Calculated properties

According to r2SCAN+rVV10, the cinnabar HgTe(11-22) surface has a surface formation energy of 0.38 J m-2.
At the r2SCAN meta-GGA level, the BaGa$_4$O$_7$(111) surface [No. 15] (remark: perhaps lowered by a distortion) shows a surface formation energy of 1.06 J m-2.